{"compound": "lead titanium oxide (PbTiO3)", "space_group": "No. 221", "system": "at the lattice parameters of PbWO3", "method": "DFT (PBEsol)", "remark": "without LO-TO splitting", "highest phonon wavenumber at q = 0 (without LO–TO splitting) [cm^-1]": 439, "experiment": "unstrained PbTiO3 (tetragonal, P4mm): highest zone-centre phonon 794 cm⁻¹ (single crystal, A1(LO3) mode, Raman)"}
{"compound": "Tl2H2I3Br", "space_group": "No. 42", "method": "HSE06 hybrid DFT", "calculated min. direct gap [eV]": 2.910}
{"compound": "cobalt aluminum silicide Co2AlSi2", "space_group": "No. 164", "system": "+2% (0001) biaxial strain", "method": "HSE06 hybrid DFT", "average volume per atom [A^3/atom]": 12.2}
{"compound": "Ag2Bi2O2SSe", "space_group": "P4mm", "method": "DFT-LDA", "harmonic mean of the directional hole effective masses [mₑ]": 0.406}